Simulation summary

When ScTiInAl (space group I4/mmm) is calculated with DFT (LDA), the density of states within about 0.2 eV of the Fermi level is 1.157 states/eV per atom and the largest spin moment on one atom is 0.002 μB.
We ran CAM-B3LYP on Ga7As5Sb2 (space group I-4m2) (remark: doubtful: the k-mesh, or the interpolation on it, may be too coarse) and found that its calculated smallest direct gap is 4.638 eV.
We ran hybrid DFT (HSE06) on SnGeO4 (space group Cmmm) (remark: without LO-TO splitting) and found that its highest zone-center phonon is 821 cm-1.
When Mg4SSe2Te (space group P-4m2) (+0.8% uniaxial strain along [110]) is calculated with DFT-PBEsol (remark: without LO-TO splitting), the highest zone-center phonon is 331 cm-1.
We ran hybrid DFT (HSE06) on Ir4NiSi2 (space group R-3m) (+4.5% biaxial strain in the (0001) plane) and found that its calculated band gap is 0.00 eV.
We ran DFT (r2SCAN) on BaCa2LaNi (space group P4/mmm) and found that its lattice constant a is 5.913 Å, its lattice constant c is 5.331 Å, its density is 3.697 g/cm³ and its mean distance to the nearest neighbour is 3.045 Å.
When SrCa2PbTeSe3 (space group Pm) is calculated with DFT-PBEsol, the volume is 28.7 Å³/atom.
When RhPt3 (space group P4/mmm) is calculated with PET-OMAD-S (machine-learned potential), the bulk modulus is 271 GPa.
When Na2In2S3Se (space group C2) is calculated with PET-MAD-S 1.6 (machine-learned potential) (remark: without LO-TO splitting), the highest zone-center phonon is 330 cm-1.
We ran DFT (r2SCAN) on In5AlN4As2 (space group P3m1) and found that its volume is 18.4 Å³/atom.
We ran DFT (r2SCAN) on Zr3TiO8 (space group P-43m) (-0.8% biaxial strain in the (001) plane) and found that its lowest optical phonon at the zone centre (negative if imaginary) is 139.9 cm⁻¹, its mean electronic relative permittivity is 5.327, its long-wavelength refractive index (mean over directions) is 2.308 and its birefringence (extraordinary less ordinary index) is -0.005.
When BaZrAsPO8 (space group Cm) (-2.4% biaxial strain in the (001) plane, other dimensions held) is calculated with DSH, the calculated smallest direct gap is 8.323 eV.
When Ni5ZnAl2 (space group Cmmm) is calculated with DFT (LDA), the density of states within about 0.2 eV of the Fermi level is 0.293 states/eV per atom.
We ran M06-2X on Al5P2As2Sb (space group Imm2) (at 6 GPa) and found that its calculated band gap is 3.56 eV.
When CdScS2 (space group R-3m) is calculated with DFT (r2SCAN), the resistivity times mean free path, ρλ (in the basal plane) is 25.48 10⁻¹⁶ Ω m² and the resistivity times mean free path, ρλ (along c) is 9.558 10⁻¹⁶ Ω m².
We ran HSEsol on NiSiO3 (space group R-3) (on the lattice of NiGeO3) and found that its calculated band gap is 4.70 eV.
We ran LMBJ on AlBNAs (space group R3m) (-1% biaxial strain in the (11-20) plane) and found that its calculated smallest direct gap is 1.543 eV.
When Ti2RuZn (space group P4/mmm) is calculated with DFT (r2SCAN), the lattice constant a is 3.088 Å, the lattice constant c is 6.217 Å, the density is 7.344 g/cm³, the mean distance to the nearest neighbour is 2.666 Å, the shortest distance from Zn to its first shell of neighbours is 2.709 Å and the longest distance from Zn to its first shell of neighbours is 2.709 Å.
We ran r²SCAN50 on AuCrS2 (space group R-3m) (+2% biaxial strain in the (10-10) plane, other dimensions held) and found that its calculated band gap is 4.52 eV.
We ran r²SCAN+D3(BJ) on CaSnSeO6 (space group P312) and found that its volume is 12.5 Å³/atom.
We ran MS-PBEl on BaBiAsO6 (space group P312) and found that its volume is 16.0 Å³/atom.
When SrMgAg2Si2 (space group P-3m1) is calculated with TM, the volume is 20.2 Å³/atom.
We ran r²SCAN+rVV10 on GeSnS2Se2 (space group Pm) and found that its electron effective mass is 0.45 m_e.
We ran vdW-DF on Ruddlesden-Popper Ba2ZrO4 (space group I4/mmm) (+1% uniaxial strain along [100]) and found that its energy relative to the unstrained cell is 0.924 meV/atom and its uniaxial stress, positive in tension is 1.632 GPa.
When SrCaTi2SnO8 (space group Cm) is calculated with hybrid DFT (HSE06), the density is 4.495 g/cm³, the mean distance to the nearest neighbour is 2.014 Å, the lattice constant a is 11.52 Å, the lattice constant b is 6.125 Å, the lattice constant c is 5.273 Å and the β of the conventional cell is 111.0 °.
We ran hybrid DFT (HSE06) on MgAl (space group Pm-3m) and found that its calculated band gap is 0.00 eV. Experimentally, MgAl (phase not stated) has a band gap of 0 eV (metallic, no gap).
We ran DFT (r2SCAN) on Rh3Ir (space group Pm-3m) (-3% uniaxial strain along [001]) (remark: without LO-TO splitting) and found that its highest zone-center phonon is 241 cm-1.
When HfNbO4 (space group I41md) is calculated with hybrid DFT (HSE06) (remark: doubtful: the run may have ended in a false, metastable or unconverged electronic or spin state), the density of states within about 0.4 eV of the Fermi level is 0.256 states/eV per atom.
We ran PET-MAD-S 1.6 (machine-learned potential) on Ag5InF8 (space group C2/m) (remark: without LO-TO splitting) and found that its highest zone-center phonon is 464 cm-1.
We ran DFT (r2SCAN) on CdSbO2I (space group P2_1/m) and found that its bulk modulus is 55 GPa.
When Mg2Zr2Zn (space group I4/mmm) is calculated with DFT (r2SCAN), the lattice constant a is 3.167 Å, the lattice constant c is 20.52 Å, the density is 4.783 g/cm³ and the mean distance to the nearest neighbour is 2.975 Å.
When Ag2CdVTe4 (space group I-42m) (-1.5% uniaxial strain along [001]) is calculated with PBEsol+SOC, the magnetic moment is 0.13 μB/atom.